First-principles data

Calculations on a single Cu adatom on the Ru(0001) surface whose outermost layer is one-quarter Ti with RPBE (remark: not checked against measurements; the added element's arrangement is assumed) yield a lowest-barrier direction's hop activation energy of 0.344 eV.
Calculations on an isolated Ru adatom on a pseudomorphic Nb monolayer on W(110) with DFT-PBEsol (remark: not checked against measurements; the added element's arrangement is assumed) yield a lowest-barrier direction's hop activation energy of 0.636 eV.
Calculations on a single W adatom on Cu(111) with Zn in a quarter of its top layer with r²SCAN+rVV10 (remark: not checked against measurements; the added element's arrangement is assumed) yield a lowest-barrier direction's hop activation energy of 0.250 eV.
Calculations on a single Ru adatom on bare wurtzite ZnO(10-10) with r²SCAN+rVV10 (remark: this method missed its lab check on barriers; the adatom is metastable, as it's lower once it enters or rearranges the surface; it may sink or react before it hops; a lower route may have been missed; functionals disagree on its spin) yield a lowest-barrier direction's hop activation energy of 0.284 eV.
Calculations on a single Mo atom adsorbed on a pseudomorphic Pd single layer on Mo(110) with DFT-PBEsol (remark: not checked against measurements; functionals disagree on its spin; the added element's arrangement is assumed) yield a lowest-barrier direction's hop activation energy of 0.689 eV and a barrier for replacement of a surface-layer atom by the adatom (exchange process) of 0.326 eV.
With r²SCAN+rVV10, we obtain for an isolated Rh adatom on Rh(111) with 0.25 ML of Zn substituted into the surface layer (remark: not checked against measurements; the slab's magnetism may be an artefact; the added element's arrangement is assumed) a lowest-barrier direction's hop activation energy of 0.338 eV.
Calculations on a single Cu adatom on the Ta(110) surface whose outermost layer is one-quarter Au with RPBE (remark: not checked against measurements; the added element's arrangement is assumed) yield a lowest-barrier direction's hop activation energy of 0.527 eV and a barrier for replacement of a surface-layer atom by the adatom (exchange process) of 0.716 eV.
Calculations on a single Ru adatom on graphene under 3% of biaxial tension with DFT-PBEsol (remark: the same calculation in r2SCAN+rVV10 missed its lab check on barriers) yield a lowest-barrier direction's hop activation energy of 0.933 eV.
With r²SCAN+rVV10, we obtain for a single Mo adatom on monolayer h-BN (remark: this method missed its lab check on barriers) a lowest-barrier direction's hop activation energy of 0.002 eV.
Calculations on a single Sb adatom on monolayer MoS2 with rev-vdW-DF2 (remark: the same calculation in r2SCAN+rVV10 missed its lab check on barriers; the search for paths was incomplete; a saddle lies slightly off the traced path; assumes that the spin changes freely along the path) yield a lowest-barrier direction's hop activation energy of 0.176 eV.
With r²SCAN+rVV10, we obtain for a single Cu adatom on Co(0001) with Ni in a quarter of its top layer (remark: not checked against measurements; the added element's arrangement is assumed) a lowest-barrier direction's hop activation energy of 0.077 eV.
Calculations on a single Ir adatom on bare NiSi(010), in the setting Pnma, whose b is the shortest axis with RPBE (remark: the same calculation in r2SCAN+rVV10 missed its lab check on barriers; the adatom is metastable, as it's lower once it enters or rearranges the surface; probably depends on the cell's size; the thin slab distorts; the surface is metastable, as it has a lower form) yield a lowest-barrier direction's hop activation energy of 1.602 eV and a hopping diffusion barrier along the second easiest direction of 2.886 eV.
Calculations on a single Rh adatom on Si(111), with one H on each top Si atom with DFT-PBEsol (remark: the same calculation in r2SCAN+rVV10 missed its lab check on barriers; it lies within the top layers, so is no ordinary adatom) yield a lowest-barrier direction's hop activation energy of 1.227 eV.
With RPBE, we obtain for a single Ir atom adsorbed on a pseudomorphic Ru single layer on Ir(111) (remark: not checked against measurements; the added element's arrangement is assumed) a lowest-barrier direction's hop activation energy of 0.522 eV.